First-principles data

CoCl2(10-14) plus one CoCl2 unit, reaction Co* + 2 Cl* + THF(g) → CoCl2(THF)(g) at the added Co atom (originally bonded to 4 Cl), A = 1.49 nm² per surface cell by HSE06-D3(BJ)//r2SCAN+rVV10 (remark: not checked against measurements) → overall reaction energy, normalized per atom removed 0.43 eV